DFT results

According to HSE06 on r2SCAN geometries, an O atom (bonded to 2 In, 1 Ga and 1 Zn; 3.37 Å from the defect) at an O vacancy holding one H (charge +1; as H on metal; the missing O was bonded to 2 In and 1 Ga; nearest metals Ga at 1.9 Å, In at 2.4 Å, In at 2.9 Å, Zn at 3.3 Å and Zn at 4.0 Å) in a-InGaZnO4 (low density, 4.75 g/cc) (remark: such values missed their lab check; a learned potential made the glass; the sign means little, as η is near 1) has a ¹⁷O C_Q of 0.84 MHz.